- TaNi2P2, (11-20) film, about 15 Å thick (on the ordered crystal's own axes): SCAN+rVV10 E_vac − E_F 4.86 eV
- Sr3Zn3Ga in P-1, (010) surface, 11.1 Å film: MS0 E_vac − E_F 2.36 eV
- Ti2In2N in R-3m, (10-11) surface, 5.4 Å thin film: LDA E_vac − E_F 3.26 eV
- RhZnSb in F-43m, (110) surface, 4.3 Å thin film: HSE06 E_vac − E_F 4.46 eV
- Ag7In3 in C2/m, (100) surface, 7.3 Å thin film: r²SCAN+D3(BJ)-ATM E_vac − E_F 4.33 eV
- Bi2Te3-type indium(III) telluride, 2D form, number of layers: 1: r²SCAN+D3(BJ) E_vac − E_F 5.60 eV
- ZrTaSi in P4/nmm, (100) surface, 5.7 Å thin film: PBEsol E_vac − E_F 4.02 eV
- Mn2Rh6B in Fm-3m, (111) surface, 8.9 Å thin film: HSE06 E_vac − E_F 4.64 eV
- Hf3NbC2Si2 in P3m1, (11-20) surface, 6.4 Å thin film: HSE06 E_vac − E_F 3.30 eV
- Y3NiIn5, (10-10) film, about 13 Å thick (on the ordered crystal's own axes), with Ga for the outermost In: r2SCAN E_vac − E_F 3.60 eV
- LiSnS2 in R-3m, (10-10) surface, 5.4 Å thin film: HSE06 (remark: doubtful) E_vac − E_F 4.88 eV
- SrCuPtGe2 in I-4m2, (100) surface, 12.9 Å thin film: r2SCAN E_vac − E_F 3.74 eV
- Mg2YAs2, film with its surfaces parallel to the (11-20) planes, ca. 11 Å thick, in the ordered crystal's own setting, outermost Mg sites occupied by In: HISS+SOC E_vac − E_F 3.59 eV
- IrRh3Cu3 in P63/m, (0001) surface, 4.3 Å film: PBEsol E_vac − E_F 5.19 eV
- MgAgSn in F-43m, (110) surface, 13.7 Å thin film: r2SCAN E_vac − E_F 4.29 eV
- FeCoSi in Pnma, (010) surface, 3.7 Å film: r2SCAN E_vac − E_F 4.58 eV
- Co3Pt3Ni2 in Immm, (100) surface, 5.4 Å thin film: r2SCAN E_vac − E_F 4.83 eV
- Mg3ZrAu2 in Pmc21, (110) surface, 4.0 Å thin film: r2SCAN E_vac − E_F 3.66 eV
- Ag6Al in C2/m, (001) surface, 12.6 Å thin film: mBEEF E_vac − E_F 4.08 eV
- CuO2Br, film with its surfaces parallel to the (11-20) planes, thickness ≈ 9 Å, indices referred to the ordered cell: PBEsol E_vac − E_F 5.76 eV
- TiTaMoRh in F-43m, (110) surface, 6.6 Å thin film: PBEsol E_vac − E_F 4.64 eV
- LuZnSn2 in P4/nmm, (100) surface, 6.4 Å thin film: r²SCAN+SOC E_vac − E_F 4.35 eV
- Mg2YGa4 in C2/c, (100) surface, 8.1 Å thin film: r2SCAN E_vac − E_F 3.91 eV
- W5Mo7 in C2/m, (100) surface, 6.7 Å thin film: HSE06 E_vac − E_F 4.90 eV